Computed values

anatase (TiO2), Rh_Ti / HSE06 / dNN(Rh–O) at q = +3 1.87 angstrom / off-center displacement of Rh (charge state +3) 0.03 angstrom / dNN(Rh–O) at q = +2 1.88 angstrom / off-center displacement of Rh (charge state +2) 0.00 angstrom / dNN(Rh–O) at q = +1 1.87 angstrom / off-center displacement of Rh (charge state +1) 0.05 angstrom
ZnInGaO4 in No. 160, Rh_Zn / DD-RSH-CAM / dNN(Rh–O) at q = 0 2.08 angstrom / off-center displacement of Rh (charge state 0) 0.24 angstrom